First-principles data

tetragonal Mg₃₀NiMnO₃₂ (P4/mmm, #123)
functional: r²SCAN+U
Nv at room temperature: 4.6e+20 per cm³
E(VB) − E(VB−1) in the spin channel of the valence-band maximum: 0.00 eV
energy spacing ΔE between the α- and β-spin valence-band tops: 1.37 eV

tetragonal K₂MgCrF₆ (I4/mmm, #139)
functional: r²SCAN+U
Nv at room temperature: 1.5e+21 per cm³
E(VB) − E(VB−1) in the spin channel of the valence-band maximum: 1.02 eV